Computed values

LAK ΔSCF on r2SCAN geometries predicts that an O atom (neighbours Zn at 1.93 Å (which has 4 O), In at 2.11 Å (6 O), In at 2.15 Å (5 O), In at 2.53 Å (4 O); 3.1 Å from the defect) at an O vacancy (charge 0; the missing O was bonded to 4 In; nearest metals In at 1.8 Å, In at 2.1 Å, In at 2.2 Å, In at 2.8 Å and In at 3.5 Å) in amorphous In-Ga-Zn oxide (In:Ga:Zn = 4:1:1) (remark: not checked against measurements; a learned potential made the glass; includes a lasting rearrangement of the glass) has a ΔE$_{B}$(O 1s) with respect to the pristine-film O average of -0.04 eV. HSE06 ΔSCF predicts that an O atom (bonded to 2 Al at 1.72 to 1.76 Å with an angle of 139°; 3.2 Å from the defect's centre; 1.9 Å into the amorphous Al2O3 from the interface) at a Si dangling bond (backed by three Si) with P in place of the Si (charge 0; 0.7 Å into the Si from the interface) in a stack of Al$_{2}$O$_{3}$/Si(001) (remark: atoms' shifts narrowly missed their lab check; one small model of the interface) has a ΔE$_{B}$(O 1s) relative to the same atom in the defect-free system of -0.22 eV.